Computed values

Q: What does transition-state theory on optB88-vdW//r²SCAN+rVV10 give for RuO4 adsorbed on a full inhibitor layer of benzenethiol (bound by PhSH → C6H5S* + ½ H2; 1.9 per nm²) on Ru (0001), bare (supercell area of 1.57 nm²) (remark: not checked against measurements; with estimated vibrations)?
A: The Arrhenius desorption activation energy of the intact molecule at 250 °C is 1.97 eV, the log10 of the first-order rate constant for molecular desorption in s⁻¹ at 150 °C is -5.8, the log10 of the first-order rate constant for molecular desorption in s⁻¹ at 250 °C is -1.3 and the log10 of the first-order rate constant for molecular desorption in s⁻¹ at 350 °C is 1.7.

Q: What does transition-state theory on optB88-vdW//r²SCAN+rVV10 give for MoOF4 adsorbed on a full inhibitor layer of butanethiol (bound by BuSH → C4H9S* + ½ H2; 6.1 per nm²), less one molecule per cell, on W (110), bare (supercell area of 1.48 nm²) (remark: not checked against measurements; it binds more strongly between the inhibitors; the adsorbed precursor is ionized, so this holds only at about one per cell; the reference layer relaxed to a lower form; with estimated vibrations)?
A: The Arrhenius desorption activation energy of the intact molecule at 400 °C is 1.52 eV, the log10 of the first-order rate constant for molecular desorption in s⁻¹ at 250 °C is 1.2, the log10 of the first-order rate constant for molecular desorption in s⁻¹ at 400 °C is 4.5 and the log10 of the first-order rate constant for molecular desorption in s⁻¹ at 550 °C is 6.6.

Task: estimate the transition-state theory on r²SCAN+rVV10 result for trichloro(cyclopentadienyl)hafnium adsorbed on a full inhibitor layer of butanethiol (bound by BuSH + OH* → C4H9S* + H2O; 3.3 per nm²), less one molecule per cell, on a-HfO2 (6.7 OH/nm²) (supercell area of 1.19 nm²) (remark: not checked against measurements; one patch of a glass that a learned potential made; with estimated vibrations).
Answer: Arrhenius desorption activation energy of the intact molecule at 250 °C 1.52 eV, log10(A_des / s⁻¹) for molecular desorption at 250 °C 18.4, log10 of the first-order rate constant for molecular desorption in s⁻¹ at 150 °C 0.4, log10 of the first-order rate constant for molecular desorption in s⁻¹ at 250 °C 3.8 and log10 of the first-order rate constant for molecular desorption in s⁻¹ at 350 °C 6.2

Task: estimate the transition-state theory on rev-vdW-DF2//r²SCAN+rVV10 result for MoOF4 adsorbed on a full inhibitor layer of acetic acid (bound by AcOH → C2H3O* + O* + ½ H2; 3.9 per nm²) on Mo (110), bare (supercell area of 1.54 nm²) (remark: not checked against measurements; with estimated vibrations).
Answer: Arrhenius desorption activation energy of the intact molecule at 400 °C 1.25 eV, log10 of the first-order rate constant for molecular desorption in s⁻¹ at 250 °C 5.1, log10 of the first-order rate constant for molecular desorption in s⁻¹ at 400 °C 7.9 and log10 of the first-order rate constant for molecular desorption in s⁻¹ at 550 °C 9.5

Q: What does transition-state theory on rev-vdW-DF2//r²SCAN+rVV10 give for bis(ethylcyclopentadienyl)ruthenium adsorbed on Co(0001), with a full layer of H in fcc hollows (0.84 nm² cell) (remark: not checked against measurements; another reaction may be faster; crowded by its periodic images)?
A: The Arrhenius desorption activation energy of the intact molecule at 250 °C is 0.80 eV, the log10 of the first-order rate constant for molecular desorption in s⁻¹ at 150 °C is 7.5, the log10 of the first-order rate constant for molecular desorption in s⁻¹ at 250 °C is 9.3, the log10 of the first-order rate constant for molecular desorption in s⁻¹ at 350 °C is 10.6 and the log10 of the first-order rate constant for molecular desorption in s⁻¹ at 450 °C is 11.4.

Q: What does transition-state theory on rev-vdW-DF2//r²SCAN+rVV10 give for bis(ethylcyclopentadienyl)ruthenium adsorbed on a full inhibitor layer of (3-aminopropyl)triethoxysilane (bound by APTES + H* → SiC7H18NO2* + C2H6O; 0.7 per nm²) on methylated amorphous SiO2 (a model of SiOCH), with 2.8 Si-CH3 and 1.4 OH per nm² (1.45 nm² cell) (remark: not checked against measurements; one patch of a glass that a learned potential made; the slab may have a lower form; with estimated vibrations)?
A: The Arrhenius desorption activation energy of the intact molecule at 250 °C is 0.64 eV, the log10 of the first-order rate constant for molecular desorption in s⁻¹ at 150 °C is 10.6, the log10 of the first-order rate constant for molecular desorption in s⁻¹ at 250 °C is 12.1 and the log10 of the first-order rate constant for molecular desorption in s⁻¹ at 350 °C is 13.1.

Q: What does transition-state theory on optB88-vdW//r²SCAN+rVV10 give for bis(cyclopentadienyl)ruthenium adsorbed on bare W-terminated (0001) WC (supercell area of 0.88 nm²) (remark: not checked against measurements; a lower, reacted state exists; the adsorbed molecule has a nearly broken bond)?
A: The Arrhenius desorption activation energy of the intact molecule at 250 °C is 1.99 eV, the log10 of the first-order rate constant for molecular desorption in s⁻¹ at 150 °C is -5.2, the log10 of the first-order rate constant for molecular desorption in s⁻¹ at 250 °C is -0.6, the log10 of the first-order rate constant for molecular desorption in s⁻¹ at 350 °C is 2.5 and the log10 of the first-order rate constant for molecular desorption in s⁻¹ at 450 °C is 4.6.

Task: estimate the transition-state theory on r²SCAN+rVV10 result for tetrakis(dimethylamido)hafnium adsorbed on a full inhibitor layer of aniline (bound by aniline → C6H6N* + ½ H2; 3.9 per nm²) on Cu (100), bare (supercell area of 1.01 nm²) (remark: not checked against measurements; with estimated vibrations).
Answer: Arrhenius desorption activation energy of the intact molecule at 250 °C 0.68 eV, log10(A_des / s⁻¹) for molecular desorption at 250 °C 19.1, log10 of the first-order rate constant for molecular desorption in s⁻¹ at 150 °C 10.9 and log10 of the first-order rate constant for molecular desorption in s⁻¹ at 250 °C 12.5

Q: What does transition-state theory on r²SCAN+rVV10 give for bis(cyclopentadienyl)ruthenium adsorbed on bare NiSi(010) surface, indexed in Pnma with b as the shortest axis (supercell area of 1.13 nm²) (remark: not checked against measurements; the adsorbed molecule has a nearly broken bond; the slab has a lower form)?
A: The Arrhenius desorption activation energy of the intact molecule at 250 °C is 2.27 eV, the log10(A_des / s⁻¹) for molecular desorption at 250 °C is 17.3, the log10 of the first-order rate constant for molecular desorption in s⁻¹ at 150 °C is -9.7, the log10 of the first-order rate constant for molecular desorption in s⁻¹ at 250 °C is -4.6, the log10 of the first-order rate constant for molecular desorption in s⁻¹ at 350 °C is -1.1 and the log10 of the first-order rate constant for molecular desorption in s⁻¹ at 450 °C is 1.4.

Task: estimate the transition-state theory on r²SCAN+rVV10 result for MoCl5 adsorbed on a full inhibitor layer of imidazole (bound by imidazole → C3H3N2* + ½ H2; 3.9 per nm²), less one molecule per cell, on bare TiN(100) (1.78 nm² cell) (remark: not checked against measurements; the inhibitors move aside, over an unknown barrier; with estimated vibrations).
Answer: Arrhenius desorption activation energy of the intact molecule at 400 °C 4.70 eV, log10(A_des / s⁻¹) for molecular desorption at 400 °C 19.3, log10 of the first-order rate constant for molecular desorption in s⁻¹ at 250 °C -26.0, log10 of the first-order rate constant for molecular desorption in s⁻¹ at 400 °C -15.9 and log10 of the first-order rate constant for molecular desorption in s⁻¹ at 550 °C -9.5

Q: What does transition-state theory on HSE06-D3(BJ)//r²SCAN+rVV10 give for methoxo(methyl)bis(methylcyclopentadienyl)hafnium adsorbed on (0001)-oriented 4H-SiC whose topmost Si atoms each carry one OH (supercell area of 0.98 nm²) (remark: not checked against measurements; on the hexagonally stacked one of this polytype's two terraces)?
A: The Arrhenius desorption activation energy of the intact molecule at 250 °C is 0.76 eV, the log10 of the first-order rate constant for molecular desorption in s⁻¹ at 150 °C is 9.6, the log10 of the first-order rate constant for molecular desorption in s⁻¹ at 250 °C is 11.3 and the log10 of the first-order rate constant for molecular desorption in s⁻¹ at 350 °C is 12.5.

Q: What does transition-state theory on optB88-vdW//r²SCAN+rVV10 give for H2O adsorbed on a full inhibitor layer of aniline (bound by aniline + OH* → C6H6N* + H2O; 3.8 per nm²) on disordered RuO2 adlayer on Ru(0001) with surface OH coverage of 3.8 per nm² (model of native RuOx on Ru) (supercell area of 1.57 nm²) (remark: r2SCAN+rVV10 missed its lab check on layers' densities and losses; its electronic state is in doubt; one patch of a glass that a learned potential made)?
A: The Arrhenius desorption activation energy of the intact molecule at 250 °C is 1.00 eV, the log10 of the first-order rate constant for molecular desorption in s⁻¹ at 150 °C is 5.2, the log10 of the first-order rate constant for molecular desorption in s⁻¹ at 250 °C is 7.5, the log10 of the first-order rate constant for molecular desorption in s⁻¹ at 350 °C is 9.0 and the log10 of the first-order rate constant for molecular desorption in s⁻¹ at 450 °C is 10.1.

Task: estimate the transition-state theory on r²SCAN+rVV10 result for MoCl5 adsorbed on a full inhibitor layer of FC6H4NH2 (bound by FC6H4NH2 + OH* → C6H5NF* + H2O; 3.6 per nm²) on a-Al2O3 (7.2 OH/nm²) (supercell area of 1.11 nm²) (remark: not checked against measurements; one patch of a glass that a learned potential made; the adsorbed precursor is ionized, so this holds only at about one per cell; the slab has a lower form; with estimated vibrations).
Answer: Arrhenius desorption activation energy of the intact molecule at 400 °C 1.05 eV, log10(A_des / s⁻¹) for molecular desorption at 400 °C 16.5, log10 of the first-order rate constant for molecular desorption in s⁻¹ at 250 °C 6.4, log10 of the first-order rate constant for molecular desorption in s⁻¹ at 400 °C 8.7 and log10 of the first-order rate constant for molecular desorption in s⁻¹ at 550 °C 10.1

Q: What does transition-state theory on optB88-vdW//r²SCAN+rVV10 give for bis(cyclopentadienyl)ruthenium adsorbed on β-Si3N4(0001) slab with surface densities of 6.0 nm⁻² for Cl and 6.0 nm⁻² for NH (supercell area of 1.50 nm²) (remark: not checked against measurements)?
A: The Arrhenius desorption activation energy of the intact molecule at 250 °C is 0.45 eV, the log10 of the first-order rate constant for molecular desorption in s⁻¹ at 150 °C is 10.8, the log10 of the first-order rate constant for molecular desorption in s⁻¹ at 250 °C is 11.9, the log10 of the first-order rate constant for molecular desorption in s⁻¹ at 350 °C is 12.5 and the log10 of the first-order rate constant for molecular desorption in s⁻¹ at 450 °C is 13.0.

Q: What does transition-state theory on HSE06-D3(BJ)//r²SCAN+rVV10 give for bis(ethylcyclopentadienyl)ruthenium adsorbed on (3 OH + 1 H2O) per 4 top Ga atoms on GaN(0001) (supercell area of 1.05 nm²) (remark: not checked against measurements; the polar slab has an unscreened field; the slab has a lower form)?
A: The Arrhenius desorption activation energy of the intact molecule at 250 °C is 0.73 eV, the log10 of the first-order rate constant for molecular desorption in s⁻¹ at 150 °C is 8.9, the log10 of the first-order rate constant for molecular desorption in s⁻¹ at 250 °C is 10.5, the log10 of the first-order rate constant for molecular desorption in s⁻¹ at 350 °C is 11.7 and the log10 of the first-order rate constant for molecular desorption in s⁻¹ at 450 °C is 12.4.

Task: estimate the transition-state theory on rev-vdW-DF2//r²SCAN+rVV10 result for bis(ethylcyclopentadienyl)ruthenium adsorbed on a full inhibitor layer of pyridine (bound by pyridine → C5H4N* + H*; 2.0 per nm²), less one molecule per cell, on a-MoO3 surface (4.1 OH nm⁻²) representing the native oxide of molybdenum (supercell area of 1.46 nm²) (remark: not checked against measurements; one patch of a glass that a learned potential made; with estimated vibrations).
Answer: Arrhenius desorption activation energy of the intact molecule at 250 °C 0.72 eV, log10 of the first-order rate constant for molecular desorption in s⁻¹ at 150 °C 9.6, log10 of the first-order rate constant for molecular desorption in s⁻¹ at 250 °C 11.3 and log10 of the first-order rate constant for molecular desorption in s⁻¹ at 350 °C 12.4